Simulation summary

rutile GeO2 [P42/mnm], Rh on Ge's site, net spin 1 μB at charge 0 and 0 μB at charge -1 by DD-r2SCAN → transition level above valence band (0/-1) 2.41 eV, transition level below conduction band (0/-1) 2.59 eV
zircon-type HfSiO₄, B–Si complex (B_Si–Si_Hf), lowest-energy structure taken separately for each charge by DFT-HSE06 (remark: the pair may not be bound; its two charges lie on unlike sites or axes; not checked against measurements) → transition level above valence band (-2/-3) 6.17 eV, pressure coefficient of the transition level's height above the valence band (-2/-3) 53 meV/GPa, pressure coefficient of the transition level's depth below the conduction band (-2/-3) -28 meV/GPa
hexagonal La₂O₃ [P3̄m1], substitutional Co on the La site, M_tot = 5 μ_B at q = +3, M_tot = 6 μ_B at q = +2 by DFT-HSE06 (remark: the same atoms are lower as another defect; may be a broken-symmetry spin state; the spin is unsure; the host itself traps this carrier about as well) → transition level above valence band (+3/+2) 0.49 eV, transition level below conduction band (+3/+2) 4.75 eV
α-Al₂O₃, Zn–Zn complex (Zn_Al–Zn_Al), lowest-energy structure taken separately for each charge by DFT-r2SCAN (remark: its two charges lie on unlike sites or axes; not checked against measurements) → transition level above valence band (0/-1) 0.67 eV, pressure coefficient of the transition level's height above the valence band (0/-1) 5 meV/GPa, pressure coefficient of the transition level's depth below the conduction band (0/-1) 45 meV/GPa
1T-HfS2 [P-3m1], Bi on S's site by r2SCAN+rVV10 with HSE06 band edges (remark: spin-orbit coupling matters here, and is left out; a charge may not be stable; this method missed its lab check) → transition level above valence band (+4/+3) 0.44 eV, transition level below conduction band (+4/+3) 1.41 eV, transition level above valence band (+1/0) 1.25 eV, transition level below conduction band (+1/0) 0.60 eV, transition level above valence band (0/-1) 1.33 eV, transition level below conduction band (0/-1) 0.52 eV
4H-SiC [P63mc], F on C's site next to Ge on Si's site, in its lowest form at each charge by DD-r2SCAN (remark: its two charges lie on unlike sites or axes; not checked against measurements) → transition level above valence band (+3/+1) 0.98 eV, pressure coefficient of the transition level's height above the valence band (+3/+1) -2 meV/GPa, pressure coefficient of the transition level's depth below the conduction band (+3/+1) 5 meV/GPa
cubic ZnS, substitutional I on the S site by HSE06 + a hydrogenic model with r2SCAN's band mass (remark: the host's gap may be too narrow; this method missed its lab check) → transition level above valence band (+1/0) 3.34 eV, transition level below conduction band (+1/0) 0.04 eV; vs expt.: ZnS (phase not stated): defect level below the conduction band = 140 meV, or 0.14 eV (for I, donor)
gallium aluminum phosphide (GaAl₃P₄) [P4̄3m], substitutional B on the P site, alloy with an ordered atomic arrangement by DD-RSH-CAM → transition level above valence band (+1/0) 0.13 eV, transition level below conduction band (+1/0) 2.33 eV, transition level above valence band (0/-1) 0.68 eV, transition level below conduction band (0/-1) 1.78 eV, transition level above valence band (-1/-2) 1.30 eV, transition level below conduction band (-1/-2) 1.16 eV
β-Si₃N₄ [P6₃/m], Si–H complex (Si_N–Hᵢ), at the N site with 3 Si neighbors (average distance 1.74 Å), spin moment 0 μB in the +2 charge state and 1 μB in the +1 charge state, with the +2 charge state in a metastable structure by DD-r2SCAN (remark: one charge is never the lowest (negative U); the pair isn't bound at some charges) → transition level above valence band (+2/+1) 1.91 eV, transition level below conduction band (+2/+1) 5.04 eV
c-Si, B–S complex (B_Si–S_Si), M_tot = 0 μ_B at q = +1, M_tot = 1 μ_B at q = 0 by DD-r2SCAN → transition level above valence band (+1/0) 0.76 eV, transition level below conduction band (+1/0) 0.38 eV
alpha-quartz SiO₂, C–F complex (C_Si–Fᵢ), M_tot = 0 μ_B at q = +1, M_tot = 1 μ_B at q = 0 by DD-r2SCAN (remark: the same atoms are lower as another defect; it has rearranged away from the named sites) → transition level above valence band (+1/0) 4.44 eV, transition level below conduction band (+1/0) 6.14 eV
Pb2ZrTiO6 [R3m], Ni on Zr's site by DFT-HSE06 (remark: not converged with the cell's size; less sure for a partly filled d or f shell; a charge may not be stable; the carriers may be the host's own; the host's gap is unsure; this method missed its lab check) → transition level above valence band (-3/-4) 3.84 eV, transition level below conduction band (-3/-4) 0.08 eV